First-principles data

GGA-PBE run on AlGa₂BN₄ (Pm, no. 6) finished: ⟨dNN⟩ (Al site, 4-fold coordination) = 1.865 Å